First-principles data

yttrium diselenide (P-1, no. 2)
functional: HSE06 hybrid DFT
calculated band gap Eg: 2.39 eV

(100)-oriented SrAl2Te4 surface (I422, no. 97), film thickness 12.3 Å
functional: HSE06 hybrid DFT
calculated smallest direct gap: 2.608 eV

ordered Rb0.5K0.5SnBi (P3m1, no. 156), neutral Bi vacancy defect (VBi) (site 1 of 2), 24-atom supercell, referenced to the pure elements
functional: r²SCAN+rVV10
remark: doubtful
energy of formation: 1.97 eV

(010)-oriented LaPd8In2 surface (P-1, no. 2), film thickness 6.2 Å
functional: DFT (PBEsol)
specific surface energy: 1.47 J m-2

Ba2P7Br (P21/m, no. 11), neutral P vacancy defect (VP) (site 3 of 5), 40-atom supercell
functional: DFT (PBEsol)
net μ_spin per cell: 1 μ_B
maximum site-projected spin moment: 0.088 μ_B

AgRhF5 (C2/c, no. 15), neutral Rh vacancy defect (VRh), 28-atom supercell, referenced to the pure elements
functional: TM
remark: doubtful: it includes the strain energy of another functional's geometry
energy of formation: 4.69 eV

InAl2P2As (Imm2, no. 44)
functional: r2SCAN meta-GGA
V/N: 22.9 Å³/atom

SrMgPd2 (R-3m), (10-10) surface, 7.8 Å film
functional: r2SCAN meta-GGA
E_vac − EF: 3.15 eV

YHOSe (P21/m), (100) surface, 20.6 Å film
functional: r²SCAN+D3(BJ)-ATM
calculated smallest direct gap: 3.023 eV

ordered AlP0.5As0.5 (I-42d, no. 122)
functional: r²SCAN+D3(BJ)-ATM
remark: doubtful: it includes the strain energy of another functional's geometry
ΔEf: -0.67 eV per atom

CrMnSb2O8 (Cmmm, no. 65)
functional: r2SCAN meta-GGA
remark: not the ground state
ΔEf: -1.85 eV per atom

BaTeSe (Imm2, no. 44)
functional: PET-MAD-S 1.6 (machine-learned potential)
lowest ω_opt(Γ) (< 0 if imaginary): -48.59 cm⁻¹